Calculated properties

Calculations on CaHg3F8 (Pm-3m) with PBEsol yield a shear sound speed (polycrystalline) of 1.650 km s⁻¹ and a Debye temperature derived from elastic moduli of 230.5 K. With r2SCAN, we obtain for zirconium niobium nitride (Zr2NbN3) (P-3m1) a bulk resistivity × MFP, c direction of 8.677 10⁻¹⁶ Ω m². With HSE06, we obtain for Pb3 Se3 Sn1 Te1 (R3m) a theoretical minimum vertical band gap of 0.678 eV. With PBEsol, we obtain for In3Ga2As2Sb3 (R3m) a heat of formation of -0.12 eV/atom.